{"compound": "AlInCo2Ir2Hf2", "space_group": "No. 115", "method": "GGA-PBEsol", "net magnetic moment [μB per atom]": 0.25}